DFT results

Calculations on trigonal lead cadmium sulfide (Pb2CdS3) (P3m1) with the study of doping limits (r2SCAN+rVV10, against HSE06's band edges) yield a p-type doping limit above the valence-band top of -0.25 eV and a n-type doping limit below the conduction-band bottom of 0.17 eV.
Calculations on monoclinic LiAgZn4Al2O8 (Pm) with the study of doping limits (r2SCAN, against HSE06's band edges) yield a p-type doping limit above the valence-band top of 1.28 eV, a n-type doping limit below the conduction-band bottom of 1.07 eV and a lower doping limit of 1.07 eV.
With the study of doping limits (r2SCAN, against HSE06's band edges), we obtain for hexagonal holmium copper scandium oxide (Ho2Cu3ScO6) (P6_3/mcm) a p-type doping limit above the valence-band top of -0.19 eV and a n-type doping limit below the conduction-band bottom of 2.04 eV.
Calculations on orthorhombic Cu2SiO3 (P222_1) with the study of doping limits (r2SCAN, against HSE06's band edges) yield a p-type doping limit above the valence-band top of -0.04 eV and a n-type doping limit below the conduction-band bottom of 1.47 eV.
Calculations on monoclinic lithium copper tantalum oxide (LiCu2TaO4) (C2/c) with the study of doping limits (r2SCAN, against HSE06's band edges) yield a p-type doping limit above the valence-band top of -0.06 eV and a n-type doping limit below the conduction-band bottom of 1.57 eV.
With the study of doping limits (r2SCAN, against HSE06's band edges), we obtain for trigonal silver magnesium gallium sulfide (AgMg4GaS6) (P3) a p-type doping limit above the valence-band top of 0.80 eV, a n-type doping limit below the conduction-band bottom of 0.96 eV and a lower doping limit of 0.80 eV.
With the study of doping limits (r2SCAN, against HSE06's band edges), we obtain for tetragonal Ba3O(O2)2 (I4mm) a p-type doping limit above the valence-band top of 0.24 eV.
Calculations on orthorhombic barium nickel oxide (BaNiO2) (Cmcm) with the study of doping limits (r2SCAN+rVV10, against HSE06's band edges) yield a p-type doping limit above the valence-band top of -1.19 eV and a n-type doping limit below the conduction-band bottom of 0.70 eV.
With the study of doping limits (r2SCAN, against HSE06's band edges), we obtain for monoclinic NaCu5As2S8 (Pm) a p-type doping limit above the valence-band top of -0.58 eV and a n-type doping limit below the conduction-band bottom of 0.32 eV.
Calculations on cubic indium gallium arsenide (InGaAs2) (F-43m) with the study of doping limits (r2SCAN, against HSE06's band edges) yield a p-type doping limit above the valence-band top of -0.60 eV and a n-type doping limit below the conduction-band bottom of -1.02 eV.
With the study of doping limits (r2SCAN+rVV10, against HSE06's band edges), we obtain for orthorhombic zinc beryllium oxide (Zn3BeO4) (Pmn2_1) a p-type doping limit above the valence-band top of 0.10 eV and a n-type doping limit below the conduction-band bottom of -0.93 eV.
With the study of doping limits (r2SCAN+rVV10, against HSE06's band edges), we obtain for chalcopyrite CdSnAs2 (I-42d) a p-type doping limit above the valence-band top of -0.11 eV and a n-type doping limit below the conduction-band bottom of -0.80 eV.
With the study of doping limits (r2SCAN, against HSE06's band edges), we obtain for monoclinic Al2Si34C35O (Pm) a p-type doping limit above the valence-band top of 0.75 eV, a n-type doping limit below the conduction-band bottom of 1.12 eV and a lower doping limit of 0.75 eV.
With the study of doping limits (r2SCAN+rVV10, against HSE06's band edges), we obtain for orthorhombic Li2MgGeSe4 (Pmn2_1) a p-type doping limit above the valence-band top of 0.78 eV, a n-type doping limit below the conduction-band bottom of 1.21 eV and a lower doping limit of 0.78 eV.
With the study of doping limits (r2SCAN, against HSE06's band edges), we obtain for BiSbO4 (P2/c) a p-type doping limit above the valence-band top of 0.75 eV and a n-type doping limit below the conduction-band bottom of 0.54 eV.
Calculations on In2Ga7AlAs10 (P1) with the study of doping limits (r2SCAN+rVV10, against HSE06's band edges) yield a p-type doping limit above the valence-band top of -0.84 eV and a n-type doping limit below the conduction-band bottom of -0.28 eV.